SrEu(CN2)Br2 in Cm by r2SCAN => occupation n_2p per N atom 4.0, VBM-referenced center of mass of the occupied N 2p partial DOS -5.71 eV, occupation n_4p per Br atom 5.6, VBM-referenced center of mass of the occupied Br 4p partial DOS -5.07 eV